Simulation summary

formula	case	method	remark	result
surface-fluorinated (1̄11)-oriented monoclinic HfO₂ (fluorine areal density 18.3 nm⁻²)	O atom (bonded to 2 H, and to Hf of the surface; donating an H bond to F) of intact adsorbed H2O, coverage 0.76 per nm²	r²SCAN ΔSCF on r²SCAN+rVV10 geometries	its lab check passed, but had no case like this; the surface is metastable, as it has a lower form; a bond of the surface opens	O 1s binding energy (referenced to the vacuum level of the adsorbate-free surface, calibrated to one measured line) 540.88 eV; O 1s CLS relative to the substrate component 3.05 eV; initial-state contribution to the substrate-referenced oxygen 1s binding-energy shift 0.93 eV; final-state contribution to the O 1s core-level shift relative to the substrate peak 2.12 eV
bare hexagonal La2O3(0001)	O atom (bonded to H and C, and to 2 La of the surface) of intact adsorbed HCOOH, coverage 0.83 per nm²	HSE06 ΔSCF on r²SCAN+rVV10 geometries	its lab check passed, but had no case like this; at best metastable, as a reacted form is lower; a bond of the surface opens; a little less sure, as it converged slowly	O 1s binding energy (referenced to the vacuum level of the adsorbate-free surface, calibrated to one measured line) 537.01 eV